## ordered Sr<sub>1.5</sub>Ca<sub>1.5</sub>Pd<sub>2</sub> (Amm2)
DFT (r2SCAN) results
states at the Fermi level per eV per atom of its element (Sr 4d): 0.33
states at the Fermi level per eV per atom of its element (Ca 3d): 0.18
states at the Fermi level per eV per atom of its element (Pd 4d): 0.054

## VFe<sub>2</sub>Pt<sub>6</sub> (Fmmm)
DFT (r2SCAN) results
states at the Fermi level per eV per atom of its element (V 3d): 0.71
states at the Fermi level per eV per atom of its element (Fe 3d): 0.80
states at the Fermi level per eV per atom of its element (Pt 5d): 0.34

## La<sub>8</sub>Ir<sub>5</sub>Pd (I-4)
DFT (r2SCAN) results
states at the Fermi level per eV per atom of its element (La 5d): 0.53
states at the Fermi level per eV per atom of its element (La 4f): 0.057
states at the Fermi level per eV per atom of its element (Ir 5d): 0.17
states at the Fermi level per eV per atom of its element (Pd 4d): 0.064

## SrAgTe2Se4 (I-42m)
r²SCAN+rVV10 results
states at the Fermi level per eV per atom of its element (Ag 4d): 0.058
states at the Fermi level per eV per atom of its element (Sr 4d): 0.024
states at the Fermi level per eV per atom of its element (Te 5s): 0.016
states at the Fermi level per eV per atom of its element (Te 5p): 0.60
states at the Fermi level per eV per atom of its element (Se 4p): 0.21

## SrNi5Sn2 (Immm)
DFT (r2SCAN) results
states at the Fermi level per eV per atom of its element (Sr 4d): 0.44
states at the Fermi level per eV per atom of its element (Ni 3d): 0.93
states at the Fermi level per eV per atom of its element (Sn 5s): 0.056
states at the Fermi level per eV per atom of its element (Sn 5p): 0.57

## CaAu<sub>3</sub>Ga<sub>4</sub> (P4/mmm)
DFT (r2SCAN) results
states at the Fermi level per eV per atom of its element (Ca 3d): 0.29
states at the Fermi level per eV per atom of its element (Au 5d): 0.085
states at the Fermi level per eV per atom of its element (Ga 4s): 0.076
states at the Fermi level per eV per atom of its element (Ga 4p): 0.35

## YPt<sub>9</sub>In<sub>2</sub> (P4/mmm)
DFT (r2SCAN) results
states at the Fermi level per eV per atom of its element (Y 4d): 0.20
states at the Fermi level per eV per atom of its element (Pt 5d): 0.84
states at the Fermi level per eV per atom of its element (In 5s): 0.079
states at the Fermi level per eV per atom of its element (In 5p): 0.093

## TaRuPt<sub>2</sub> (P4/mmm)
DFT (r2SCAN) results
states at the Fermi level per eV per atom of its element (Ta 5d): 0.22
states at the Fermi level per eV per atom of its element (Ru 4d): 1.02
states at the Fermi level per eV per atom of its element (Pt 5d): 0.61